DFT results

When Zn4SSe3 (Pmm2) (4 GPa) is calculated with rev-vdW-DF2, the longest distance from Se to its first shell of neighbours is 2.583 Å and the change in volume is -8.925 %. We ran DFT-PBEsol on Co4Ir2MoW (Amm2) and found that its longest distance from Ir to its first shell of neighbours is 2.711 Å.